Simulation summary

crystal & system & theory & remark & result \\
\hline
CuI on Al-terminated theta-phase CuAl$_2$(001) with a preadsorbed C$_2$H$_5$ density of 6.2 × 10¹⁴ cm⁻² & slab area 1.46 × 10⁻¹⁴ cm² per cell & rev-vdW-DF2 & this method missed its lab check on clean surfaces; the surface itself rearranges; the layer rearranges into a higher form than its reference, and a lower one may exist; the layer has a lower arrangement that the search missed & adsorption energy (negative if bound) -2.55 eV; change in adsorption energy from the clean surface (positive if weaker) 0.64 eV \\
interstitial C atom in the vicinity of the SiO$_2$/Si$_3$N$_4$ interface & 1.3 Å into the amorphous SiO2 from interface 2, bonded to 1 N + 1 O + 1 Si at charge +2, bonded to 1 O + 2 Si at charge -2 & r²SCAN & one site in one model; the same calculation in HSE06 missed its lab check & transition level above valence band of amorphous Si3N4 (-1/-2) 3.13 eV \\
non-crystalline In-Zn oxide of metal composition In:Zn = 1:5 & O atom (bonded to 4 Zn; 3.38 Å from the defect) at an O vacancy (charge 0; the missing O was bonded to 4 Zn; nearest metals Zn at 1.7 Å, Zn at 1.8 Å, Zn at 1.9 Å, Zn at 2.1 Å and Zn at 3.2 Å) & r²SCAN & not checked against measurements; a learned potential made the glass; it may ionize in a larger cell; with the core hole its sign may differ & initial-state O 1s binding-energy shift (relative to its element's mean in the defect-free film) -0.33 eV; initial-state O 1s binding-energy shift (relative to the same atom without the defect) 0.03 eV \\
non-crystalline Ga$_2$O$_3$ & 18 non-hydroxyl O atoms (those within 4 Å of the defect) at an O vacancy holding two H (charge +2; as one H on metal and a hydroxyl; the missing O was bonded to 3 Ga; nearest metals Ga at 1.8 Å, Ga at 1.8 Å, Ga at 2.3 Å, Ga at 2.9 Å and Ga at 3.3 Å) & r²SCAN & not checked against measurements; a learned potential made the glass; without the cell's charged background, about 0.2 eV higher per unit of positive charge & mean initial-state O 1s binding-energy shift (relative to the same atoms without the defect) 0.24 eV \\